First-principles data

GaCrF4 in C2/c was studied in r2SCAN+U, where its K/μ equals 1.40, its speed of sound (longitudinal) equals 4.34 km s⁻¹, its transverse elastic wave velocity vt equals 2.63 km s⁻¹, its mean sound speed equals 2.91 km s⁻¹, its Debye temp. equals 364 K and its minimum phonon thermal conductivity equals 0.95 W/(m·K).
Within r2SCAN+rVV10, tetragonal AlP4Sr4 in P4_2/nmc (remark: metallic, and in good metals electrons carry most of the heat) is found to have a K/μ of 1.96, a speed of sound (longitudinal) of 5.04 km s⁻¹, a transverse elastic wave velocity vt of 2.78 km s⁻¹, a mean sound speed of 3.09 km s⁻¹, a Debye temp. of 306 K and a minimum phonon thermal conductivity of 0.65 W/(m·K).
Within r2SCAN+rVV10, monoclinic CrSe4Te in C2/m is found to have a K/μ of 1.56, a speed of sound (longitudinal) of 3.35 km s⁻¹, a transverse elastic wave velocity vt of 1.97 km s⁻¹, a mean sound speed of 2.18 km s⁻¹, a Debye temp. of 224 K and a minimum phonon thermal conductivity of 0.48 W/(m·K).
LaRh3Sn2 in P6mm was studied in r2SCAN (remark: metallic, and in good metals electrons carry most of the heat), where its K/μ equals 2.04, its speed of sound (longitudinal) equals 4.77 km s⁻¹, its transverse elastic wave velocity vt equals 2.60 km s⁻¹, its mean sound speed equals 2.90 km s⁻¹, its Debye temp. equals 316 K and its minimum phonon thermal conductivity equals 0.74 W/(m·K).
tetragonal CaSe5Y4 in I4/m was studied in r2SCAN (remark: metallic, and in good metals electrons carry most of the heat), where its K/μ equals 1.92, its speed of sound (longitudinal) equals 4.92 km s⁻¹, its transverse elastic wave velocity vt equals 2.73 km s⁻¹, its mean sound speed equals 3.04 km s⁻¹, its Debye temp. equals 313 K and its minimum phonon thermal conductivity equals 0.69 W/(m·K).
Within r2SCAN, tetragonal B4Co4La in P4_2/n (remark: metallic, and in good metals electrons carry most of the heat) is found to have a K/μ of 1.83, a speed of sound (longitudinal) of 7.16 km s⁻¹, a transverse elastic wave velocity vt of 4.03 km s⁻¹, a mean sound speed of 4.48 km s⁻¹, a Debye temp. of 609 K and a minimum phonon thermal conductivity of 1.8 W/(m·K).
Within r2SCAN, tetragonal IrPPr in I4_1md (remark: metallic, and in good metals electrons carry most of the heat) is found to have a K/μ of 2.98, a speed of sound (longitudinal) of 4.58 km s⁻¹, a transverse elastic wave velocity vt of 2.21 km s⁻¹, a mean sound speed of 2.48 km s⁻¹, a Debye temp. of 271 K and a minimum phonon thermal conductivity of 0.67 W/(m·K).
Within r2SCAN, hexagonal CoNbRu in P6_3/mmc (remark: metallic, and in good metals electrons carry most of the heat) is found to have a K/μ of 2.29, a speed of sound (longitudinal) of 6.21 km s⁻¹, a transverse elastic wave velocity vt of 3.26 km s⁻¹, a mean sound speed of 3.65 km s⁻¹, a Debye temp. of 454 K and a minimum phonon thermal conductivity of 1.2 W/(m·K).
orthorhombic MnP in Pnma was studied in r2SCAN (remark: metallic, and in good metals electrons carry most of the heat), where its K/μ equals 0.92, its speed of sound (longitudinal) equals 6.71 km s⁻¹, its transverse elastic wave velocity vt equals 4.47 km s⁻¹, its mean sound speed equals 4.89 km s⁻¹, its Debye temp. equals 630 K and its minimum phonon thermal conductivity equals 1.6 W/(m·K).
tetragonal Cu9Pd2Rh in P4/mmm was studied in r2SCAN (remark: metallic, and in good metals electrons carry most of the heat), where its K/μ equals 3.46, its speed of sound (longitudinal) equals 4.92 km s⁻¹, its transverse elastic wave velocity vt equals 2.25 km s⁻¹, its mean sound speed equals 2.53 km s⁻¹, its Debye temp. equals 327 K and its minimum phonon thermal conductivity equals 0.98 W/(m·K).
Within r2SCAN, monoclinic P2S7Zn2 in C2 is found to have a K/μ of 1.57, a speed of sound (longitudinal) of 4.43 km s⁻¹, a transverse elastic wave velocity vt of 2.60 km s⁻¹, a mean sound speed of 2.88 km s⁻¹, a Debye temp. of 308 K and a minimum phonon thermal conductivity of 0.69 W/(m·K).
Within r2SCAN, cubic Fe3MnS4 in P-43m is found to have a K/μ of 1.67, a speed of sound (longitudinal) of 4.24 km s⁻¹, a transverse elastic wave velocity vt of 2.45 km s⁻¹, a mean sound speed of 2.72 km s⁻¹, a Debye temp. of 299 K and a minimum phonon thermal conductivity of 0.69 W/(m·K).